First-principles data

NH2(ads) → NH(ads) + H(ads) on Al/Cu-terminated η2-CuAl(001) in the b < c < a axis setting by r²SCAN+rVV10//rev-vdW-DF2 (remark: not checked against measurements) → reaction energy (each species adsorbed separately) 0.89 eV
zirconium carbide (Fm-3m, no. 225), Bi diffusion via vacancies, Zr sublattice, paired with V_Zr, rich limits at the elemental references or the onset of spontaneous vacancy formation, other compounds not considered by r2SCAN meta-GGA (remark: this method missed its lab check; an upper bound; a lower path may be missing; diffusion in real samples may be far faster) → activation energy of diffusion with equilibrium vacancies (Zr-rich) 9.93 eV, activation energy of diffusion with equilibrium vacancies (C-rich) 8.78 eV
GaSb (F-43m) with 6.25% of the Ga atoms replaced by C (1.1×10²¹ cm⁻³), periodic dopant array, charge state q = 0, cell fixed to the undoped r2SCAN+rVV10 lattice, no SOC by HSE06 on r²SCAN geometries (remark: not checked against measurements; unreliable, as the coarse k-mesh may polarize the carriers falsely; its carriers are neither clearly free nor bound) → magnetic moment per dopant 0.50 μB, magnetic moment on C 0.05 μB, magnetic moment on C's neighbors 0.16 μB
hexagonal La2O3 (P-3m1), Al on La's site next to a vacancy of O, charge -2, spin 1, on the O site with 4 La at a mean 2.39 Å, about C1 symmetry, nucleus: Al with 3 O at 1.83 to 1.86 Å, part of the defect, 3.91 Å from the atom with the most spin by HSE06 hybrid DFT (remark: the ground state is unsure; probably depends on the cell's size; the isotropic part lacks core polarization) → isotropic ²⁷Al hyperfine coupling a 4.99 MHz, axial ²⁷Al hyperfine coupling b (A∥ = a + 2b) -0.29 MHz
F-43m GaAs containing 6.9×10²⁰ cm⁻³ of Sn_As defects (3.12% of As sites), regularly spaced neutral dopants, constrained to the pristine r2SCAN cell, no SO coupling by HSE06 on r²SCAN geometries (remark: this method missed its lab check) → calculated change in the band gap on doping (between the host-like band edges) -0.181 eV
Langmuir–Hinshelwood step NH3* + F* → NH2* + HF* on the (211) surface of Ir precovered with 12.8 F per nm², lateral cell area: 1.09 nm² by rev-vdW-DF2 (remark: not checked against measurements; the layer rearranges into a higher form than its reference, and a lower one may exist; an adsorbed state may be short-lived) → reaction energy (each species adsorbed separately) 0.60 eV
Ge(100)-(2×1)-H with singly H-terminated dimer atoms, reaction Ge-H* + Si2Cl6 → Ge-Cl* + SiH(SiCl3)Cl2 (ligand's swap with surface hydrogen; SiCl3 = trichlorosilyl), lateral cell area of 1.28 nm² by RPBE//r²SCAN+rVV10 (remark: not checked against measurements) → adsorption energy before reaction (negative if bound) 0.62 eV, reaction energy (from the separated reactants to the separated products) 0.11 eV, reaction energy (from the separated reactants to the adsorbed products, before desorption) 0.83 eV, desorption energy of the gaseous product -0.72 eV
polar orthorhombic (Pca21) HfO2 with Sn on 6.25% of the cation sites, biaxially strained (+2%) (111) film, single Hf30Sn2O64 SQS, coherent polarization reversal by exchange of the polar and nonpolar spacer layers by r²SCAN+rVV10 → volume per cation site (at the transition state) 35.20 Å³, calculated band gap (at the transition state) 5.01 eV
the aqueous cleavage of the Sn-O bond of Sn(OH)-OSnOH (a cluster model of SnO) by H3PO4, 3 further explicit waters, etchant at 1 mol/L, a path on which the metal first binds the new group by r²SCAN-D4/SMD//B3LYP-D4 (remark: this method missed its lab check; no saddle was found, so a constrained structure stands in for it; includes the metal's uptake of water; the metal may hold too few waters; forms with a further bridge, which can be much lower, were left out) → Gibbs energy of the second transition state relative to the separated reactants (Sn-O breaks, 25 °C) -106.1 kJ/mol
hydrogen-occupied oxygen vacancy (one H) in a-In-W-Zn-O, metal atomic ratio In:W:Zn = 3:1:2, charge -1, with H bonded to W at 1.86 Å, Zn at 1.96 Å, In at 2.10 Å, and 2.24 Å from the nearest O by r2SCAN meta-GGA (remark: a learned potential made the glass; this method's wavenumbers just missed their lab check) → highest harmonic wavenumber of H 1371 cm-1, Bader charge of H -0.47 e
β-Si3N4(10-10) with 4.5 NH2 and 4.5 NH per nm², band of the antisymmetric N-H stretch of hydrogen-bonded NH2 bonded to Si (one mode per cell) at the reacting site after the step N-H* + SiMe3(NMe2) → N-SiMe3* + HNMe2, 1.3 nm² cell by r²SCAN+rVV10 (remark: such values missed their lab check in r2SCAN+rVV10; the product may have lower forms) → harmonic wavenumber 3553 cm-1, harmonic wavenumber with D in place of H 2610 cm-1
Pb adatom on a free-standing 1H-MoTe2 monolayer containing a single top-layer Te vacancy by HSE06+rVV10 on r²SCAN+rVV10 geometries (remark: the same calculation in r2SCAN+rVV10 missed its lab check) → binding energy (at its deepest site, against the free atom, positive if bound) 4.17 eV, energy relative to the free atom (at the transition state for passing through) 0.65 eV, energy relative to an adatom on the pristine sheet (at its deepest site) -2.97 eV, energy relative to an adatom on the pristine sheet (at the transition state for passing through) 1.84 eV
amorphous Ga-Zn oxide (Ga:Zn = 1:2), O atom (neighbours Ga at 1.83 Å (which has 4 O), Ga at 1.89 Å (3 O), Zn at 1.98 Å (4 O); 2.81 Å from the defect) at interstitial H (charge -1; as H on metal; nearest metals Ga at 1.6 Å, Zn at 2.9 Å, Zn at 3.1 Å, Ga at 3.2 Å and Zn at 3.4 Å) by r²SCAN ΔSCF (remark: not checked against measurements; a learned potential made the glass; usually not the lowest form at this charge; without the cell's charged background, about 0.2 eV higher per unit of positive charge) → core-level O 1s binding-energy shift (relative to its element's mean in the defect-free film) 0.07 eV
α-cristobalite SiO2(101) with 4.9 single silanols per nm², reaction O-H* + AlH3(NMe3) → O-AlH2(NMe3)* + H2 (first ligand exchange), 1.63 nm² cell by transition-state theory on r²SCAN+rVV10 (remark: this method missed its lab check on barriers) → log10 of the rate constant of crossing the barrier in s⁻¹ (from the adsorbed state, 300 °C) 8.1, log10 of the rate constant of crossing the barrier in s⁻¹ (from the adsorbed state, 400 °C) 8.7
amorphous In-Ga-Zn-O (In:Ga:Zn = 1:4:1), Ga atom (bonded to 5 O at 1.86 to 2.09 Å), quenched sample no. 8, free of defects by LAK on r²SCAN geometries (remark: such values missed their lab check; a learned potential made the glass) → quadrupole coupling C_Q of ⁷¹Ga 14.6 MHz
the reaction Mo((CH3)3CN)2Cl2* → Mo((CH3)3CN)Cl2* + (CH3)3CN* on Mo(110) precovered with 11.4 Si per nm², 1.75 nm² cell by harmonic transition-state theory on RPBE//rev-vdW-DF2 (remark: the barrier may be too high, as the path starts above the reactants' lowest state; the surface itself rearranges; may be too fast, as any rise to the separated fragments isn't counted) → log10 of the reaction probability per collision from the gas (300 °C) -20.1
cobalt monosilicide (P2_13, no. 198), bromine trapped by the cobalt vacancy by PBEsol on rescaled r²SCAN geometries (remark: not checked against measurements; the small cell strains the interstitial, raising its energy) → log10 of the vacancies per host atom needed to trap half of the Br (100 °C) -58.6, log10 of the vacancies per host atom needed to trap half of the Br (400 °C) -32.6, log10 of the vacancies per host atom needed to trap half of the Br (800 °C) -20.6
amorphous In-Ga-Zn oxide (In:Ga:Zn = 2:3:1), 36 Ga atoms, defect-free, quenched sample 8 by r2SCAN meta-GGA (remark: not checked against measurements; a learned potential made the glass) → standard deviation over atoms of the initial-state Ga 1s shift 0.25 eV, lowest initial-state Ga 1s binding-energy shift (relative to their mean) -0.54 eV, highest initial-state Ga 1s binding-energy shift (relative to their mean) 0.41 eV
(001) CuCl2, top Cu atom (originally bonded to 4 Cl) carrying 1 NMe2 (the surface has 1 Cl fewer), A = 1.67 nm² per surface cell by r²SCAN+rVV10 (remark: a lower magnetic state may exist) → Bader charge of the Cu atom 0.98 e, total Bader charge of the ligands -0.24 e, outward displacement of the Cu atom 0.43 Å, length of the Cu atom's shortest bond to the surface 2.28 Å, number of the Cu atom's remaining bonds to the surface 3
Si(SiH3)(OH)2-SiH3 + HO2⁻ reaction in water (Si–Si bond oxidation, silicon cluster model), 2 extra explicit H2O, [etchant] = 1 M, multistep oxidation pathway by ωB97M-V/SMD//B3LYP-D4 (remark: this method missed its lab check) → gas-phase electronic part of the Gibbs energy barrier at 25 °C 38.4 kJ/mol, continuum solvation part of the Gibbs energy barrier at 25 °C -15.2 kJ/mol, zero-point part of the Gibbs energy barrier at 25 °C -4.1 kJ/mol, thermal enthalpy part of the Gibbs energy barrier at 25 °C 1.3 kJ/mol, entropic (-TΔS) part of the Gibbs energy barrier at 25 °C -2.5 kJ/mol
(Al, Ta) co-doped monoclinic Hf0.5Zr0.5O2 (P21/c) with 6.25% Al and 6.25% Ta on the cation sites, polar-phase (001) in-plane lattice, ε∥ = 0%, this phase in its lowest-energy epitaxial orientation, single quasirandom Hf14Zr14Al2Ta2O64 supercell by r²SCAN+rVV10 (remark: not checked against measurements) → shortest edge of the pseudocubic cell 4.998 Å, middle edge of the pseudocubic cell 5.234 Å, longest edge of the pseudocubic cell 5.252 Å
(110) ZnF2, reaction Zn* + 2 F* + CH3COOH(g) → Zn vacancy + ZnF(CH3COO)(g) + HF(g) at a top Zn atom (originally bonded to 5 F), A = 1.65 nm² per surface cell by rev-vdW-DF2//r²SCAN+rVV10 (remark: r2SCAN+rVV10 missed its lab check on which materials etch) → overall reaction energy per atom removed 2.96 eV
bond scission in HfF3* yielding HfF2* + F* on Si-terminated HfSi(210) (axes chosen so that b < c < a) by RPBE//rev-vdW-DF2 → activation barrier from the adsorbed reactant 1.15 eV
(110) SrTiO3/SrHfO3 perovskite SL, 2/2 SL, zero-stress cell, space group 7 (Pc), pseudocubic frame, a ≤ b by DFT (PBEsol) (remark: not checked against measurements; the cell is polar, so this may be a frozen ferroelectric's response; omits the quantum motion that keeps real SrTiO3 non-polar) → ionic polarization from formal charges 12.5 μC/cm²
AlAs (F-43m) with 6.25% of the Al atoms replaced by Sn (1.4×10²¹ cm⁻³), regularly spaced neutral dopants, constrained to the pristine r2SCAN cell, no SO coupling by TASK on r²SCAN geometries (remark: not checked against measurements; its carriers are neither clearly free nor bound) → mean energy of the minority-spin Sn s level in the conduction band (above the valence band edge) 2.73 eV, bottom of the minority-spin Sn s level in the conduction band (above the valence band edge) 2.54 eV, top of the minority-spin Sn s level in the conduction band (above the valence band edge) 2.97 eV, filling of the minority-spin Sn s level in the conduction band 2 %, share on Sn of the minority-spin Sn s level in the conduction band 31 %
amorphous Al2O3 on amorphous SiO2, O atom (bonded to 1 H at 1.02 Å, 1 Si at 1.75 Å and 1 Al at 1.85 Å; bonded to the added H; 0.5 Å into the amorphous SiO2 from the interface) at interstitial H (charge +1; 0.1 Å into the amorphous Al2O3 from the interface) in a stack by PBEsol ΔSCF on HSE06 geometries (remark: atoms' shifts narrowly missed their lab check; one small model of the interface; includes a wider rearrangement of the stack; includes this model's interface dipole) → core-level O 1s binding-energy shift (relative to the mean line inside the amorphous Al2O3 without the defect) 2.44 eV, initial-state part of the O 1s shift (relative to the mean line inside the amorphous Al2O3 without the defect) 2.03 eV, final-state (screening) part of the O 1s shift (relative to the mean line inside the amorphous Al2O3 without the defect) 0.41 eV
alpha-aluminum oxide (R-3c, no. 167), vanadium-on-Al substitution, neutral defect with 2 unpaired electrons, concentration 1 × 10²⁰ cm⁻³, directionally averaged by PBEsol (partly with r²SCAN force constants) + T-matrix and Boltzmann transport (remark: the same calculation in r2SCAN missed its lab check; leaves out scattering by the defect's spin or reorientation; sensitive to a small gap between the defect's levels) → lattice thermal conductivity at 200 K 59.4 W/(m K), lattice thermal conductivity at 400 K 23.4 W/(m K), lattice thermal conductivity at 600 K 15.2 W/(m K)
Rh(cyclo-CCHCHCHCH)(C2H4)2* → Rh(C2H4)2* + cyclo-CCHCHCHCH* on Rh(111) by harmonic transition-state theory on RPBE//rev-vdW-DF2 (remark: an adsorbate's ring lies on the surface, and has nearly left its metal; the saddle has no imaginary mode on a rigid slab) → log10 of the forward rate constant in s⁻¹ (200 °C) 8.7, log10 of the forward rate constant in s⁻¹ (300 °C) 9.5, log10 of the forward rate constant in s⁻¹ (400 °C) 10.0
elementary step TaI5* → TaI4* + I* on the Si termination of TaSi2(10-12) at 17.7 nm⁻² Ta precoverage, lateral cell area: 1.53 nm² by RPBE//rev-vdW-DF2 (remark: the layer has a lower arrangement that the search missed; the surface itself rearranges; the clean surface was searched harder than the layer; only an estimate, as no saddle converged; a reactant or product has no intact minimum; the clean surface's value is doubtful) → energy of the transition state less that on the clean surface, both relative to the gas -5.33 eV
dimerized Si0.5Ge0.5(100)-(2×1) with all dimer atoms singly capped by chlorine, etch step (*Ge)GeCl3 + HCl(g) → *GeH + GeCl4(g) (HCl breaking the last Ge-Ge back bond; once the site has reacted with 2 Cl2), Ge site with initial bond lengths Ge–Cl 2.17, 2.17, 2.18 Å and Ge–Ge 2.57 Å, 2.57 Å bond cleaved, 1.22 nm² cell by RPBE//r²SCAN+rVV10 (remark: r2SCAN+rVV10 missed its lab check on barriers; includes the strain of a crowded layer; may include the relief of strain in an etched pit; one random arrangement of the alloy) → reverse barrier (from the adsorbed products) 2.51 eV
bare W(110), band of the antisymmetric deformation of CH3 bonded to Si and W (mixed with the umbrella of CH3 bonded to N; the higher in wavenumber of 2 such; 2 modes per cell) at the reacting site after the step SiMe3(NMe2) → SiMe3* + NMe2*, 1.1 nm² cell by DFT (PBEsol) (remark: such values missed their lab check in r2SCAN+rVV10; the product may have lower forms) → harmonic wavenumber (intensity-weighted mean) 1412 cm-1
tetragonal (P42/nmc) phase of Hf0.5Zr0.5O2 with cation-site Al on 6.25% of cation sites and anion-site H on 3.12% of anion sites, unstressed, disorder represented by a single Hf15Zr15Al2O62H2 quasirandom cell by r²SCAN+rVV10 (remark: the tetragonal cell is distorted, and is tetragonal only on average) → effective coordination number of Al 4.0, mean bond length of Al 1.810 Å, effective coordination number of Hf 6.3, mean bond length of Hf 2.112 Å, effective coordination number of Zr 6.7, mean bond length of Zr 2.145 Å